First-principles data

crystal & symmetry & system & theory & atomic volume [Å³ per atom] \\
\hline
cubic Nb$_2$FeMn & No. 225 & - & SCAN & 14.5 \\
monoclinic Y$_4$HfZrZn$_6$ & No. 12 & - & SevenNet-l3i5 (machine-learned potential) & 21.3 \\
orthorhombic Cd$_3$HgS$_2$Se$_2$ & No. 25 & - & PET-OMAD-S (machine-learned potential) & 26.5 \\
tetragonal YScInN$_3$ & No. 107 & biaxial ε$_∥$ = +1.6%, (001) plane & DFT-PBEsol & 13.0 \\